First-principles data

Compound & Symmetry & System & Functional & Remark & Calculated electronic band gap [eV] & experiment \\
\hline
lanthanum vanadium trioxide & Pnma & (100) surface, 5.5 Å film & EV93 & not the ground state & 0.0 & bulk LaVO3 (perovskite, Pnma): optical gap = 1.0 eV (approximate value) \\
MoIr3 & P6_3/mmc & (0001) surface, 8.7 Å film & r2SCAN+SOC & - & 0.0 & - \\
TiNi4Al5 & P4/mmm & (110) surface, 4.0 Å film & r2SCAN+rVV10 & - & 0.0 & - \\
HfAsP & P4/nmm & (100) surface, 10.7 Å film & HISS & - & 0.0 & - \\
Ca2Y2Au3 & R-3m & - & SCAN+rVV10 & - & 0.0 & - \\
Zr2CrTi2Mn & Cmcm & - & PBEsol & - & 0.0 & - \\
BaSnS3 & Pnma & (010) surface, 5.9 Å film & HSEsol & - & 2.9 & - \\
Sc2LiAlGa & Pmc21 & - & HSE06 & - & 0.0 & - \\
FeCoSi & Pnma & (010) surface, 5.6 Å film & HISS & - & 0.0 & - \\
Pb2CdSeTe2 & C2/m & (100) surface, 13.0 Å film & PBEsol & - & 0.7 & - \\
HfZr3O & Pm-3m & - & HSE06 & - & 0.0 & - \\
Pt3Au & Pmmm & (110) surface, 9.1 Å film & r2SCAN & - & 0.0 & - \\
HfTiSiGeO8 & Imm2 & - & HSE06 & - & 3.5 & - \\
RhZn8 & I4/mmm & - & LDA & - & 0.0 & - \\
Sr2NiCu3Si2 & P3m1 & (11-20) surface, 6.1 Å film & HSE03 & - & 0.0 & - \\
NbMn2 & P63/mmc & - & HSE06 & - & 0.0 & - \\
BaLaNiRuO6 & I-4 & (100) surface, 11.1 Å film & HSE06 & - & 2.1 & - \\
SrNi2In2 & C2/m & (001) surface, 9.6 Å film & WC & - & 0.0 & - \\
HfTaN2 & P-3m1 & - & HSE06 & - & 0.0 & - \\
SrAuGa2Sn & Imm2 & (100) surface, 8.7 Å film & PBEsol+D3(BJ) & - & 0.0 & - \\
K2PdCdHgCl8 & Cm & - & PBEsol & - & 1.7 & - \\
ordered CuIn0.5Al0.5Te2 & I-42m & (100) surface, 6.1 Å film & WC & - & 1.0 & - \\
CdBi2S4 & C2/m & - & HSE06 & - & 2.1 & - \\
ordered In0.6Ga0.4As0.8Sb0.2 & R3m & (11-20) surface, 8.5 Å film & HSE06 & - & 1.5 & - \\